Computed values

We ran r2SCAN on Ti4IrC2 (space group Cmcm) and found that its states at the Fermi level per eV per atom of its element (Ti 3d) is 0.47, its states at the Fermi level per eV per atom of its element (Ir 5d) is 0.14 and its states at the Fermi level per eV per atom of its element (C 2p) is 0.059.
When Sc2Pt4InAl (space group P-3m1) is calculated with r2SCAN, the colour CIELAB (L*) is 72, the colour CIELAB (a*) is 6, the colour CIELAB (b*) is -3 and the colour CIELAB (C*) is 7.
We ran r2SCAN on orthorhombic intermetallic MgGa (space group Cmcm, #63) and found that its reflectance (450 nm) is 68 %, its reflectance (550 nm) is 62 %, its reflectance (633 nm) is 52 % and its reflectance (650 nm) is 51 %.
We ran r2SCAN on tetragonal BaPd4Si2 (barium palladium silicide) (space group P42/mnm, #136) and found that its bulk modulus is 114 GPa.
When vacancy-ordered double perovskite Rb2TiCl6 (space group Fm-3m) is calculated with r2SCAN+rVV10, the shear modulus is 10.1 GPa, the Young's modulus is 25.7 GPa, the Poisson ratio is 0.27, the density is 3.00 g/cm³, the hydrostatic bulk modulus is 18.9 GPa and the universal anisotropy index is 0.58. In experiments on it, the density is 2.92 g/cm³ (298 K).
We ran r2SCAN+rVV10 shifted to the HSE06 gap on trigonal KLiNpCl6 (potassium lithium neptunium chloride) (space group P-31c, #163) and found that its refractive index at 589 nm (across c) is 1.72 and its refractive index at 589 nm (along c) is 1.69.
We ran r2SCAN shifted to the HSE06 gap + spin-orbit coupling on monoclinic ordered CaI1.5Cl0.5 (space group C2/m, #12) and found that its onset of direct absorption at 1 per μm is 5.02 eV, its calculated onset above band gap is 0.53 eV, its onset of direct absorption at 10 per μm is 5.32 eV, its direct absorption at 589 nm is 0.00 per μm and its efficiency of an ideal solar cell 0.5 μm thick by direct absorption is 0.0 %.
When La2RhPt6B (space group R-3m) is calculated with r2SCAN, the reflectance (450 nm) is 49 %, the reflectance (550 nm) is 57 %, the reflectance (633 nm) is 59 % and the reflectance (650 nm) is 58 %.
We ran r2SCAN on tetragonal intermetallic NbV2Mn3 (space group P4/mmm, #123) and found that its energy of formation is -0.14 eV/atom.
When cubic Pu3F8 (plutonium fluoride) (space group Pm-3m, #221) is calculated with r2SCAN+U, the nearest neighbours (Pu–F) is 2.44 Å.
When monoclinic intermetallic Rh2Bi5 (space group C2/c, #15) is calculated with r2SCAN+rVV10, the mean Bader charge (Rh) is -0.60 e and the mean Bader charge (Bi) is 0.24 e.
We ran r2SCAN on TiCuAl (space group Cmcm) and found that its nearest neighbours (Cu–Al) is 2.56 Å and its nearest neighbours (Ti–Cu) is 2.57 Å.
When rhombohedral intermetallic TaAgAu2 (space group R3m, #160) is calculated with r2SCAN, the plasma frequency is 5.73 eV, the rms Fermi velocity is 7.26 ×10⁵ m/s, the resistivity times mean free path is 11.4 ×10⁻¹⁶ Ω m², the lowest plasma frequency is 5.11 eV, the highest plasma frequency is 6.02 eV and the resistivity times mean free path along best axis is 10.9 ×10⁻¹⁶ Ω m².
We ran r2SCAN+rVV10 on PbAcO2Br (space group I4mm) and found that its bulk modulus is 38 GPa.
When tetragonal intermetallic Nb2PtAu (space group P4/mmm, #123) is calculated with r2SCAN, the shear modulus is 91.3 GPa, the Young's modulus is 240 GPa, the Poisson ratio is 0.32, the density is 14.4 g/cm³, the hydrostatic bulk modulus is 218 GPa and the universal anisotropy index is 1.2.
We ran r2SCAN on tetragonal AlCu2Hf2InRh2 (space group P-4m2, #115) and found that its energy of formation is -0.59 eV/atom.
When Au2ZrGe (space group P4/mmm) is calculated with r2SCAN, the shear modulus is 39.3 GPa, the Young's modulus is 107 GPa, the Poisson ratio is 0.37, the density is 12.6 g/cm³, the hydrostatic bulk modulus is 130 GPa and the universal anisotropy index is 1.8.
We ran r2SCAN on Mg3Sn (space group P63/mmc) and found that its resistivity times mean free path along worst axis is 12.7 ×10⁻¹⁶ Ω m².
We ran r2SCAN on orthorhombic intermetallic Zr3Pd2Zn9 (space group Immm, #71) and found that its mean Bader basin volume (Zr) is 15.7 Å³, its mean Bader basin volume (Pd) is 18.9 Å³ and its mean Bader basin volume (Zn) is 15.3 Å³.
We ran r2SCAN on orthorhombic Ba2Ge3 (barium germanide) (space group Imm2, #44) and found that its absorption of a small sphere in water (400 to 700 nm) is 13 μm²/μm³ and its absorption of a small sphere in water (700 to 1350 nm) is 7.2 μm²/μm³.
We ran r2SCAN on Hf2IrZn (space group P21/m) and found that its states at the Fermi level is 0.43 per eV per atom.
When monoclinic BaNa4Se6Si2 (space group C2, #5) is calculated with r2SCAN+rVV10 shifted to the HSE06 gap, the refractive index at long wavelengths is 2.19, the electronic permittivity is 4.80, the refractive index at 589 nm is 2.30, the birefringence at long wavelengths is 0.111, the birefringence at 589 nm is 0.124 and the Abbe number is 15.
When Ti6PtGa5 (space group Immm) is calculated with r2SCAN, the states at the Fermi level is 0.61 per eV per atom.
We ran r2SCAN on Sr3Ir2O7 (space group I4/mmm) and found that its mean spins with what they induce (Ir) is 0.89 μB.